{"formula": "an O vacancy with Mg in place of Hf beside it near the interface of monoclinic HfO2(001) on amorphous SiO2", "case": "0.7 Å into the monoclinic HfO2 from interface 1", "xc": "TASK", "remark": "one site in one model; one charge is only metastable; the same calculation in HSE06 missed its lab check", "transition level above valence band of monoclinic HfO2 (-1/-2) [eV]": 5.87}